## ReMoS3Te (space group #6)
r²SCAN+D3(BJ) results
formation energy: -0.6 eV per atom

## ZnPtBa (space group #194), La substituting for Ba (LaBa), 1 of 8 replaced
r2SCAN results
remark: doubtful
density of states within about 0.4 eV of the Fermi level: 0.452 states/eV per atom

## Rb3NbSe3Te (space group R3m), neutral Nb-on-Te antisite, 32-atom cell, from the pure elements
SCAN+rVV10 results
remark: doubtful: it includes the strain energy of another functional's geometry
formation energy: 7.3 eV

## CuGe2As3 (space group #44)
TM results
density of states within about 0.2 eV of the Fermi level: 0.106 states/eV per atom